DFT results

## Cu2NiO4 (copper nickel oxide) (C2/c)
r²SCAN+U results
G: 63 GPa
Young's modulus of elasticity: 166 GPa

## Fe2VO5 (iron vanadium oxide) (P4_122)
r²SCAN+U results
G: 50 GPa
Young's modulus of elasticity: 136 GPa

## Nb3CrMn2AlSi2 (Amm2)
r²SCAN results
G: 89 GPa
Young's modulus of elasticity: 223 GPa

## Ti4Mn4Al intermetallic (Pmma)
GGA-PBEsol results
G: 70 GPa
Young's modulus of elasticity: 185 GPa

## MgCu4Sb (magnesium copper antimonide) (F-43m)
r²SCAN results
G: 31 GPa
Young's modulus of elasticity: 85 GPa

## CoAlSi (cobalt aluminum silicide) (P2_1/m)
r²SCAN results
G: 88 GPa
Young's modulus of elasticity: 222 GPa

## pyrochlore calcium pyroantimonate
r²SCAN results
G: 105 GPa
Young's modulus of elasticity: 259 GPa

## LiBe4H5(BH4)4 (P4/nmm)
r²SCAN results
G: 2 GPa
Young's modulus of elasticity: 4 GPa

## Mn2CoNi2Si (manganese cobalt nickel silicide) (C2/m)
r²SCAN results
G: 99 GPa
Young's modulus of elasticity: 245 GPa

## rubidium ferrite (Pna2_1)
r²SCAN+U results
G: 21 GPa
Young's modulus of elasticity: 55 GPa

## pyrite-type palladium diarsenide
r²SCAN results
G: 65 GPa
Young's modulus of elasticity: 166 GPa

## La2MoO6 (lanthanum molybdenum oxide) (P2_1/c)
r²SCAN results
G: 55 GPa
Young's modulus of elasticity: 145 GPa

## Ruddlesden-Popper Sr2HfO4 (I4/mmm)
r²SCAN results
G: 78 GPa
Young's modulus of elasticity: 195 GPa

## rhombohedral bismuth (R-3m)
r²SCAN+rVV10 results
G: 17 GPa
Young's modulus of elasticity: 44 GPa
lab value: shear modulus 12 GPa, Young's modulus 32 GPa (in tension)

## CoPd5Si3 (cobalt palladium silicide) (Amm2)
GGA-PBEsol results
G: 56 GPa
Young's modulus of elasticity: 154 GPa

## ferric oxyhydroxide (Cm)
r²SCAN+U+rVV10 results
G: 25 GPa
Young's modulus of elasticity: 69 GPa